Simulation summary

According to RPA@r2SCAN, CoNbPb (F-43m, No. 216) has a formation energy per atom of 0.0 eV per atom.
At the r2SCAN level, ordered In0.5Al0.5S (I4/mcm, No. 140) shows a formation energy per atom of -1.0 eV per atom.
According to LDA, CaCu4Pt (P-6m2, No. 187) (remark: doubtful: it includes the strain energy of another functional's geometry) has a formation energy per atom of -0.3 eV per atom.
At the LDA level, CuIn2AsS2 (I-4m2) shows a formation energy per atom of -0.4 eV per atom.
At the r2SCAN+D3(BJ) level, Mo2PtS8Sn (P-6m2, No. 187) shows a formation energy per atom of -0.5 eV per atom.
According to PET-MAD-S 1.6 (machine-learned potential), RbSbSn (R3m, No. 160) has a formation energy per atom of -0.4 eV per atom.
At the LDA level, Na2TlInF6 (R3) (remark: doubtful: it includes the strain energy of another functional's geometry) shows a formation energy per atom of -2.6 eV per atom.
At the rVV10 level, Cl2O2Sn2Zn (C2/m, No. 12) shows a formation energy per atom of -1.4 eV per atom.
At the SG4 level, WMoSi3C5 (R3m) shows a formation energy per atom of 0.2 eV per atom.
At the HSE06 level, Ru5Si4Ta (P4/mmm, No. 123) shows a formation energy per atom of -0.8 eV per atom.
According to PBEsol, Cu2RhZn4 (I4/mmm, No. 139) has a formation energy per atom of -0.2 eV per atom.
At the MACE-MPA-0 (machine-learned potential) level, AlLaPdZn2 (Imm2, No. 44) shows a formation energy per atom of -0.6 eV per atom.
At the PET-OMAD-S (machine-learned potential) level, CdIn2Pt2Sc (P-4m2, No. 115) shows a formation energy per atom of -0.6 eV per atom.
According to HSE06, Ag2HfIn (F-43m, No. 216) (remark: doubtful: it includes the strain energy of another functional's geometry) has a formation energy per atom of 0.0 eV per atom.
At the rSCAN level, LiSSb (P2_1/m, No. 11) (remark: doubtful: it includes the strain energy of another functional's geometry) shows a formation energy per atom of -0.8 eV per atom.
At the PET-OMat-S (machine-learned potential) level, PtTa (R-3m, No. 166) shows a formation energy per atom of -0.3 eV per atom.
At the PBEsol+D3(BJ) level, Br3FHRb5 (Cm, No. 8) shows a formation energy per atom of -1.9 eV per atom.
According to rev-vdW-DF2, ClOP (P4/nmm, No. 129) has a formation energy per atom of -0.7 eV per atom.
According to r2SCAN, HgW3 (Pm-3n, No. 223) has a formation energy per atom of 0.6 eV per atom.
According to MS-B86bl, AgI4LiNa2 (I-42m, No. 121) (remark: doubtful: it includes the strain energy of another functional's geometry) has a formation energy per atom of -1.0 eV per atom.
According to rev-vdW-DF2, In6NP5 (P3m1, No. 156) (remark: doubtful: it includes the strain energy of another functional's geometry) has a formation energy per atom of -0.1 eV per atom.
According to MACE-MPA-0 (machine-learned potential), TaMo2C (P63/mmc) has a formation energy per atom of 0.0 eV per atom.
At the LDA level, As2Ga7P3Sb2 (R3m, No. 160) (remark: doubtful: it includes the strain energy of another functional's geometry) shows a formation energy per atom of -0.2 eV per atom.
According to r2SCAN, BeCdZnS3 (Cm) has a formation energy per atom of -1.0 eV per atom.